r²SCAN predicts that TiMnCo<sub>2</sub>Pt<sub>2</sub>Al<sub>2</sub> (P-4m2) has a ΔH<sub>f</sub> of -0.8 eV/atom.
r²SCAN predicts that Mg<sub>4</sub>Rh<sub>2</sub>GaAl (P-6m2) (remark: metallic, and in good metals electrons carry most of the heat) has a K/μ of 2.40, a speed of sound (longitudinal) of 5.39 km s⁻¹, a transverse acoustic velocity of 2.79 km s⁻¹, a v<sub>m</sub> of 3.12 km s⁻¹, a Debye temperature T<sub>D</sub> of 358 K and a κ<sub>min</sub> of 0.91 W/(m·K).
r2SCAN+rVV10 gives NaHgSb (P6<sub>3</sub>mc) a per-atom electron population of the occupied Hg(5d) states of 9.9, an occupied Hg 5d band centre relative to E<sub>F</sub> of -7.87 eV, a per-atom electron population of the occupied Sb(5s) states of 1.8, an occupied Sb 5s band centre relative to E<sub>F</sub> of -9.60 eV, a per-atom electron population of the occupied Sb(5p) states of 4.4 and an occupied Sb 5p band centre relative to E<sub>F</sub> of -2.66 eV.
r2SCAN shifted to the HSE06 gap predicts that K<sub>2</sub>BaMo<sub>2</sub>O<sub>8</sub> (R-3m) has a n<sub>o</sub>(589 nm) of 1.88 and a refractive index n<sub>c</sub> at 589 nm of 1.87.